First-principles data

Compound  Space group  System  Theory  Remark  ΔE_sub [eV]
ordered Hg0.4Zn0.6Se  No. 8  Ga-on-Zn substitution (site 1 of 3), substituted fraction x = 1/9  BEEF-vdW  doubtful  0.74
MgPt2Zn2Ga2  R-3m  Pd substituting for Pt, 1 in 8  r2SCAN  -  0.52
chalcopyrite CuGaTe2  -  Mo-on-Cu substitution, substituted fraction x = 1/16  r²SCAN+rVV10  doubtful: it includes the strain energy of another functional's geometry  3.35
HfTi2N3  No. 129  S-on-N substitution (next to 6 Ti), substituted fraction x = 1/24  PBEsol  doubtful  2.11
CoNi3Cu2Al6  No. 38  Si-on-Al substitution (next to 6 Al, 2 Cu and 6 Ni), substituted fraction x = 1/12  r²SCAN+rVV10+SOC  doubtful: it includes the strain energy of another functional's geometry  0.54
HfTiSe2Te2  P3m1  Bi substituting for Te (site 2 of 4), 1 in 12  rVV10  -  1.17
In4Ga4P3As5  Pm  Bi substituting for As (site 3 of 5), 1 in 10  MACE-MPA-0 (machine-learned potential)  -  1.07
SnSi7C8  C2  Ge substituting for C (site 1 of 4), 1 in 24  r²SCAN+D3(BJ)-ATM  doubtful: the cell isn't fully relaxed  3.71
TiGeO4  P21212  Sb substituting for Ge, 1 in 8  r2SCAN  -  1.58
NbSn4S6Se4  No. 156  Te-on-Se substitution (site 3 of 4), substituted fraction x = 1/12  HSE06+D3(BJ)  doubtful: it includes the strain energy of another functional's geometry  0.80
ZrP2O7  No. 58  Si-on-P substitution, substituted fraction x = 1/8  PBEsol  -  1.02
Cr3Ir  No. 223  Ti-on-Ir substitution, substituted fraction x = 1/8  optPBE-vdW  -  0.33
monoclinic AlNbO4  C2/m  Ta substituting for Al, 1 in 6  HSE06  doubtful  2.37
Zr5C3Sn2  No. 12  N-on-C substitution (site 2 of 2), substituted fraction x = 1/9  PBEsol  -  -1.80
half-Heusler DyPdBi  -  Ag-on-Pd substitution, substituted fraction x = 1/8  PBEsol  doubtful: the cells may be in different spin or electronic states, so their differences needn't come from the stated change  0.41
MgSiPAs  No. 24  Se-on-As substitution, substituted fraction x = 1/10  vdW-DF-cx  doubtful: it includes the strain energy of another functional's geometry  0.30